r2SCAN+rVV10 on rescaled PBEsol geometries run on cobalt (Co) (space group No. 194), (0001) cleavage through a layer of interstitial C, carbon sheet concentration 4.78/nm², equivalent to 1 in every 4 primitive planar cells, neutral supercell, split at an interlayer distance of 1.98 Å (remark: not checked against measurements) finished: change in the rigid work of separation per C atom (from the pure crystal's) = 0.42 eV, peak traction (in rigid separation, estimated at PBEsol's peak opening) = 39.6 GPa, relative change in the peak traction (from the pure crystal's, estimated at PBEsol's peak opening) = 7.5 %